{"compound": "Pt5Zn", "space_group": "Cmmm", "method": "DFT (PBEsol)", "energy of formation [eV per atom]": -0.23}
{"compound": "TiZr5N6", "space_group": "P-3m1, #164", "method": "HSE06 hybrid DFT", "remark": "doubtful: it includes the strain energy of another functional's geometry", "energy of formation [eV per atom]": -1.82}